Ba₂SrMg (P4/mmm) by LDA => electronic DOS in a window of about ±0.2 eV centered on the Fermi energy 1.255 states/eV per atom, mean carrier speed at the Fermi energy 2.485 10⁵ m/s
BZrN₂Cl (I-4m2), (100) face, 5.9 Å film by PBEsol => valence band maximum below the vacuum level 6.0 eV
ordered Ta₀.₆₂₅Nb₀.₃₇₅Co (Cm) by vdW-DF2 (remark: doubtful: it includes the strain energy of another functional's geometry) => alloy formation enthalpy from the Cmcm parent compounds TaCo and NbCo -0.041 meV atom⁻¹
Mg2RuFeO6 (R3), neutral Ru-on-Fe antisite, 40-atom cell by r2SCAN (remark: doubtful) => computed energy gap between occupied and unoccupied states 0.000 eV
Mn6CoPt (P4/mmm), neutral Pt-on-Co antisite, 32-atom cell by PBEsol (remark: doubtful) => average displacement of first-nearest-neighbor atoms away from the defect site 0.059 Å, largest displacement magnitude among host-lattice atoms 0.063 Å
In₂Bi₂Te₅ (P-3m1), Sn_In center, 1 in 8 by HSE06+D3(BJ) (remark: doubtful) => electronic DOS in a window of about ±0.4 eV centered on the Fermi energy 0.296 states/eV per atom
PdNb₂S₂Se₄ (C2/m), two-dimensional (2D) nanosheet, 1 layer by r2SCAN => electronic DOS in a window of about ±0.2 eV centered on the Fermi energy 0.158 states/eV per atom
HfZr₂TiS₈ (Pm), two-dimensional (2D) nanosheet, 2 layers by HSE06+D3 => computed lowest direct band-gap energy E_dir 1.526 eV
Sr₂Cu₄AsSb₃ (P-4m2), neutral V_Cu center (site 2 of 3), 30-atom cell, from the pure elements by HSE06 (remark: doubtful: it includes the strain energy of another functional's geometry) => defect formation enthalpy ΔH_f 0.7 eV
FeCo₃Ga₂ (P4/mmm) by PBEsol => electronic DOS in a window of about ±0.2 eV centered on the Fermi energy 0.462 states/eV per atom, spin polarization around the Fermi energy 14.40 %, largest single-site spin moment (m_max) 2.815 μB
CrIrGa₂ (Fm-3m), (110) face, 4.3 Å film by PBEsol+SOC => electronic DOS in a window of about ±0.2 eV centered on the Fermi energy 0.718 states/eV per atom, largest single-site spin moment (m_max) 3.369 μB, magnitude of the largest atomic orbital magnetic moment 0.025 μB
BeCd₂SeTe₂ (I-4m2), (100) face, 6.4 Å film by PBEsol => surface energy γ 0.4 J/m^2